VTa₂B₂ in P4/mbm by LDA -> formation energy from the elements -0.77 eV per atom
Cs2Li2Cd2Te3Se in C2 by GGA-PBEsol -> bulk modulus B 21 GPa
WMoRuNi in Pmmm by GGA-PBEsol -> ν_H 0.305, longitudinal wave velocity of the polycrystalline aggregate 5.952 km s⁻¹, transverse wave speed c_T in a polycrystalline solid 3.150 km s⁻¹, elastic-constant Debye temperature T_D 439.0 K
Pb₆S₅Se in C2/m by r²SCAN -> unit cell dimension a 7.358 angstrom, unit-cell parameter b 12.75 angstrom, c-axis length 7.359 angstrom, density 7.564 g/cm^3, mean distance to the closest neighbouring atom 2.979 angstrom, conventional unit cell angle β 109.5 degrees